1. Zr3Ir2RhAl3 (space group P-62m): DFT-PBEsol elastic constant C33 173.6 GPa, elastic constant C44 88.81 GPa, Poisson's ratio (Hill) 0.380, longitudinal acoustic velocity (polycrystalline average) 5.035 km s⁻¹, polycrystalline transverse sound velocity 2.218 km s⁻¹, θD from elastic constants 290.1 K
2. Cu3Al (space group P3m1), (11-20) surface, 5.3 Å film: EAM (force field) surface energy γ 1.42 J/m2